formula & system & functional & remark & result \\
\hline
reaction of [Mn(C$_{3}$H$_{2}$O$_{4}$)(H$_{2}$O)$_{4}$] with H$_{2}$O in water to give [Mn(C$_{3}$H$_{2}$O$_{4}$)(OH)(H$_{2}$O)$_{4}$]⁻ and H⁺ & ligand, in any protonation state: malonate & PBE0-D3(BJ)/SMD//B3LYP-D4 with 12 explicit outer waters & the same calculation in ωB97M-V/SMD missed its lab check; the method's mean absolute error on like measurements is 2.2 log units & −log₁₀ K$_{a}$ (T = 25 °C) 10.4 \\
the aqueous equilibrium [GeCl(H2O)2]⁺ + H2O ⇌ [GeCl(OH)(H2O)2] + H⁺ & - & ωB97M-V/SMD//B3LYP-D4 with no outer waters and a literature proton hydration energy & this method missed its lab check; the method's mean absolute error on like measurements is 4.1 log units & −log₁₀ K$_{a}$ (T = 25 °C) -4.0; standard-state reaction Gibbs free energy (25 °C) -23.0 kJ mol⁻¹ \\
aqueous deprotonation reaction [Fe(C$_{2}$H$_{3}$O$_{2}$)(H$_{2}$O)$_{5}$]⁺ → [Fe(C$_{2}$H$_{3}$O$_{2}$)(OH)(H$_{2}$O)$_{4}$] + H⁺ & ligand, in any protonation state: acetate & LC-ωPBE-D3(BJ)/SMD//B3LYP-D4 with no outer waters and a literature proton hydration energy & the same calculation in ωB97M-V/SMD missed its lab check; the method's mean absolute error on like measurements is 4.1 log units & −log₁₀ K$_{a}$ (T = 25 °C) 11.6 \\
the aqueous equilibrium [Ag(C2HO4)(H2O)2] ⇌ [Ag(C2O4)(H2O)2]⁻ + H⁺ & ligand, in any protonation state: oxalate & PBE0-D3(BJ)/SMD//B3LYP-D4 with 12 explicit outer waters & the same calculation in ωB97M-V/SMD missed its lab check; the method's mean absolute error on like measurements is 2.2 log units & −log₁₀ K$_{a}$ (T = 25 °C) 1.5 \\
deprotonation of [Zr(C$_{2}$O$_{4}$)$_{2}$(H$_{2}$O)$_{4}$] to [Zr(C$_{2}$O$_{4}$)$_{2}$(OH)(H$_{2}$O)$_{3}$]⁻ and H⁺ in aqueous solution & ligand, in any protonation state: oxalate & ωB97M-V/SMD//B3LYP-D4 with 12 explicit outer waters & this method missed its lab check; the method's mean absolute error on like measurements is 1.6 log units & −log₁₀ K$_{a}$ (T = 25 °C) 4.9; standard-state reaction Gibbs free energy (25 °C) 27.8 kJ mol⁻¹ \\